Calculated properties

Task: estimate the r²SCAN result for hexagonal WRu3 in P-6m2, No. 187.
Answer: superconducting critical temperature T_c at μ* = 0.10 10 K and superconducting critical temperature T_c at μ* = 0.16 6.1 K